Simulation summary

DFT-LDA run on wurtzite GaN doped with Zn on 6.25% of cation sites and charge-compensated by vacancies on 2.08% of the N sites, stress-free, Ga45Zn3N47 SQS supercell, one configuration, monodomain (remark: not checked against measurements) finished: elastic constant C11 = 337 GPa, elastic constant C12 = 132 GPa, elastic constant C13 = 96 GPa, elastic constant C33 = 378 GPa, elastic constant C44 = 87 GPa
HSE06//r2SCAN+rVV10 run on initially clean α-MoO3(010) surface after adsorption of 7.0 HF molecules per nm², reaction HF(g) → HF(surface, split or whole), cell area 1.29 nm² (remark: not checked against measurements; a rebuilt layer, which a real surface needn't reach; the slab may be too thin) finished: avg. reaction energy, zero to current coverage = -0.40 eV, mean energy change of the reaction on going from 5.4 nm⁻² to this coverage = -0.61 eV
ωB97M-V/SMD//B3LYP-D4 run on the intermediate in the aqueous oxidation of the Ge-Si bond of GeH2(SiH3)-SiH3 (a cluster model of SiGe) by H2O2, 3 further explicit waters, etchant at 1 mol/L, multistep oxidation; at this point: with the bond whole finished: Ge–Si(leaving group) Wiberg bond index = 0.92, q_IAO(central Ge) = 0.00 e, IAO partial charge of the leaving silicon atom = 0.55 e
ωB97X-D3(BJ) run on transition state of the gas-phase silylation Ru(C2H5)Cp(CO)2 + SiH4 → Ru(SiH3)Cp(CO)2 + C2H6, on the singlet surface finished: magnitude of the imaginary wavenumber = 168 cm⁻¹, length of the additional Ru-H bond between the two reactants = 1.57 Å, Mayer bond index of the additional Ru–H bond joining the two reactants = 0.58, sum of Hirshfeld charges on the atoms of the first reactant = 0.06 e
scalar-relativistic LDA run on two-atom system of uncharged P and Pd in free space, lowest-lying state found, measured from the free-atom dissociation limit (remark: not checked against measurements) finished: interatomic potential energy U(r) at r = 0.6 Å = 722.2 eV, interatomic potential energy U(r) at r = 0.7 Å = 438.6 eV, interatomic potential energy U(r) at r = 0.8 Å = 271.4 eV, interatomic potential energy U(r) at r = 0.9 Å = 163.0 eV, interatomic potential energy U(r) at r = 1 Å = 97.02 eV, interatomic potential energy U(r) at r = 1.1 Å = 57.83 eV
r2SCAN on HSE06 geometries run on GaN, Ga on the N site, charge 0, spin 1, about C3v symmetry, nucleus: N with 4 Ga at 1.91 to 1.96 Å, 3.28 Å from the atom with the most spin, mean of 3 alike finished: ¹⁴N NQCC = -0.92 MHz, net spin within the atom's Voronoi cell = 0.015 electrons
DD-PBE0 on HSE06 geometries run on rutile SnO2, N replacing O, charge +3, spin 1, about C1 symmetry, nucleus: O with 1 N at 1.27 Å and 2 Sn at 2.30 to 2.31 Å, 1.27 Å from the atom with the most spin (remark: this charge is never the stable one) finished: Fermi contact hyperfine coupling a_iso of ¹⁷O = -20.2 MHz, A_dip(¹⁷O) (A∥ = A_iso + 2A_dip) = 20.4 MHz, ¹⁷O quadrupolar coupling constant CQ = -8.47 MHz, net spin within the atom's Voronoi cell = 0.449 electrons
DFT (PBEsol) run on Al (space group Fm-3m), vanadium (V, which isn't a vacancy) on Al's site (remark: this method missed its lab check) finished: Ω_rel = -6.3 Å3, dE_f/dε for biaxial strain in the (111) plane, tension positive = 36 meV/%, dE_f/dε (uniaxial stress ∥ [100], tensile ε > 0) = 10 meV/%
ωB97M-V//ωB97X-D3(BJ) run on gas-phase reaction Pt(CO)4⁻ (weakly bound complex) → Pt(CO)3⁻ + CO (remark: not checked against measurements) finished: ΔE of dissociation at 0 K = 0.09 eV
LC-ωPBE-D3(BJ)/SMD//B3LYP-D4 with no outer waters run on reaction [NbO(OH)3(H2O)2] + NH3 ⇌ [NbO(NH3)(OH)3(H2O)] + H2O in aqueous solution (remark: not checked against measurements, and ωB97M-V/SMD's mean absolute error on binding constants is 8.1 log units) finished: log_10 K (25 °C) = 4.3
r2SCAN+rVV10 run on 2-atom molybdenum nucleus on the surface of monolayer MoS2 (remark: this method missed its lab check; reactions weren't searched for, so a lower one may exist) finished: energy of a surface-bond-breaking form relative to the ground-state intact form = -2.84 eV
r2SCAN on r2SCAN+rVV10 geometries run on free-standing HfO2 slab (parent phase: tetragonal P42/nmc, orientation: (101), cation layers: 6), indexed on a 3.6 × 3.6 × 5.2 Å cell, bare, doped with 1 N for O and 1 F for O per 45 Å² cell, dopants in the second cation layer (remark: the same calculation in r2SCAN+rVV10 missed its lab check; includes the doped film's leaving its phase; the doped film is only metastable with the dopants in the middle) finished: segregation energy relative to dopants at the film center (negative when segregation is favored) = -1.277 eV per N
B3LYP-D4/C-PCM run on aqueous oxidation of the Si-Si bond of SiH2-SiH2 in the ring SiH2(SiH2)3 (a cluster model of amorphous silicon) by HO2⁻, explicit solvation by 3 extra waters, 1 molar etchant, oxidation in more than one elementary step (remark: this method missed its lab check) finished: free-energy increase ΔG at 25 °C between the two states identified by ωB97M-V as setting the barrier = 25.4 kJ/mol
rev-vdW-DF2 run on the reaction H2* → 2 H* on Ir(111) precovered with 7.8 CH per nm², 1.03 nm² cell (remark: this method missed its lab check on clean surfaces' barriers; a stray imaginary mode, so a lower structure may lie near; the saddle is mainly another motion than the bond's breaking) finished: activation barrier relative to the adsorbed reactant = 0.29 eV, activation energy of the reverse reaction from the separately adsorbed products = 0.85 eV, ETS relative to the gas-phase reactant = 0.16 eV
LAK on r2SCAN geometries run on amorphous InZnO_x (In/Zn = 2/1), In atom (bonded to 5 O; to 6 O without the defect; 3.55 Å from the defect) at interstitial H (charge +1; as a hydroxyl; nearest metals In at 2.4 Å, In at 2.7 Å, In at 2.8 Å, In at 2.9 Å and In at 3.3 Å) (remark: such values missed their lab check, which had only other elements; a learned potential made the glass) finished: nuclear quadrupole interaction constant C_Q(¹¹⁵In) = -221 MHz
r2SCAN meta-GGA run on O-doped rock-salt (Fm3̄m) GaN with 6.25% O on the anion sublattice and 2.08% charge-compensating vacancies on the cation sublattice, relaxed lattice, Ga47N45O3 simulation cell (remark: not checked against measurements) finished: a lattice parameter = 4.218 Å